First-principles data

compound & space group & functional & remark & highest phonon wavenumber at q = 0 (without LO–TO splitting) [cm⁻¹] \\
\hline
SrSn$_3$S$_4$ & Pm & r2SCAN+rVV10 & without LO-TO splitting & 306 \\